Computed values

| compound | space group | case | method | remark | result |
|---|---|---|---|---|---|
| B8 BaO | - | - | MS0 | doubtful | harmonic mean of the directional hole effective masses 0.889 mₑ |
| C12H16HgN2S8 | C2/m | - | LDA | doubtful | harmonic mean of the directional hole effective masses 2.414 mₑ |
| CuZnHgBSe4 | I-4 | - | rSCAN | - | harmonic mean of the directional hole effective masses 0.242 mₑ |
| C16H30Si2 | P-1 | - | PBEsol | - | harmonic mean of the directional hole effective masses 3.131 mₑ |
| titanium platinum indium antimonide Ti2Pt2InSb | I-42d | - | LAK | - | harmonic mean of the directional hole effective masses 0.760 mₑ |
| Sr2CaNAs | Imma | - | BLYP+D3 | - | harmonic mean of the directional hole effective masses 0.253 mₑ |
| Hg3 S6 Se2 Zn5 | P3m1 | - | r2SCAN | doubtful: the gap is so narrow that the bands may be inverted | harmonic mean of the directional hole effective masses 0.189 mₑ |
| H1 Lu1 O1 Se1 | P21/m | - | WC | doubtful | harmonic mean of the directional hole effective masses 0.737 mₑ |
| Mg3SnSi2O8 | C2/m | +2% biaxial strain in the (100) plane | PBEsol | - | harmonic mean of the directional hole effective masses 2.387 mₑ; total energy per atom referenced to zero strain 5.428 meV atom⁻¹; mean biaxial stress (tension positive) 3.717 GPa |
| B4 Ca1 O7 | Cmcm | - | PBEsol | - | harmonic mean of the directional hole effective masses 2.724 mₑ; Hill shear modulus 112.5 GPa; Hill Young's modulus EH 282.4 GPa; Poisson's ratio (Hill) 0.255; polycrystalline longitudinal elastic wave velocity vl 10.22 km/s |
| delafossite LaCuO2 | - | biaxially strained by +1.6% in the (10-10) plane | PBEsol | doubtful | harmonic mean of the directional hole effective masses 2.046 mₑ |
| GaAl3BP5 | R3m | +1% biaxial strain in the (10-10) plane, other dimensions held | PBEsol | - | harmonic mean of the directional hole effective masses 0.299 mₑ; total energy per atom referenced to zero strain 2.602 meV atom⁻¹; mean biaxial stress (tension positive) 2.232 GPa |
| lanthanum molybdenum tungsten nitride La2MoWN6 | R3 | fixed Lu2MoWN6 cell | r2SCAN | - | harmonic mean of the directional hole effective masses 1.339 mₑ; optical transition energy (median) 3.931 eV |
| thallium indium chloride TlInCl6 | C2 | biaxially strained by -2.4% in the (001) plane | PBEsol+D3(BJ) | doubtful | harmonic mean of the directional hole effective masses 2.559 mₑ |
| Br2 Cu1 Fe1 I2 | P1 | - | HSE03 | - | harmonic mean of the directional hole effective masses 2.229 mₑ; maximum spin magnetic moment on a single atom 3.918 Bohr magnetons |
| iron bismuth telluride FeBiTe | P21/c | fixed FeSbTe cell | WC | doubtful: the gap is so narrow that the bands may be inverted | harmonic mean of the directional hole effective masses 0.528 mₑ |